Simulation summary

formula & space group & functional & result \\
\hline
ZrZn & Pm-3m & r2SCAN & 11 component of the elastic stiffness tensor in Voigt notation 155 GPa; 12 component of the elastic stiffness tensor in Voigt notation 94.9 GPa; 44 component of the elastic stiffness tensor in Voigt notation 77.7 GPa \\
Ni$_{4}$MnSi & No. 12 & r2SCAN & ⟨V$_{Bader}$⟩(Mn) 9.8 Å³; ⟨V$_{Bader}$⟩(Ni) 11.1 Å³; ⟨V$_{Bader}$⟩(Si) 11.5 Å³ \\
C$_{2}$H$_{16}$B$_{9}$N & No. 4 & r2SCAN+rVV10 shifted to the HSE06 gap & direct absorption onset at α = 1 μm⁻¹ 4.58 eV; calculated optical absorption onset relative to E$_{g}$ 0.05 eV; direct absorption onset at α = 10 μm⁻¹ 4.73 eV; α$_{dir}$(589 nm) 0.00 per μm; limiting efficiency of a 0.5-micrometre-thick solar cell based on the direct absorption spectrum 0.0 % \\
gadolinium aluminate perovskite & No. 62 & r2SCAN & electron density-of-states effective mass 45 m_e; effective density of states for electrons at room temperature 7.5e+21 cm^-3; ΔE to next CB (same spin) 0.00 eV; hole effective mass 3.0 m_e; m*$_{DOS}$,h 7.0 m_e; effective valence band density of states (300 K) 4.7e+20 cm^-3 \\